{"compound": "Mn3Al10", "space_group": "P63/mmc", "system": "Re substituting for Mn, 1 in 6", "method": "r²SCAN+rVV10", "ΔE_sub [eV]": -0.04}
{"compound": "CaF2-type CoSi₂", "system": "Ni incorporated on the Si sublattice (NiSi), substituted fraction x = 1/32", "method": "r²SCAN", "ΔE_sub [eV]": 1.33}
{"compound": "monoclinic Sc₇AlN₈", "space_group": "P2/m, No. 10", "system": "O incorporated on the N sublattice (ON) (site 3 of 4), substituted fraction x = 1/16", "method": "r²SCAN", "ΔE_sub [eV]": -3.11}
{"compound": "rhombohedral BaTiO3", "space_group": "R3m", "system": "Mg substituting for Ti, 1 in 7", "method": "HSE06", "remark": "doubtful: it includes the strain energy of another functional's geometry", "ΔE_sub [eV]": 7.35}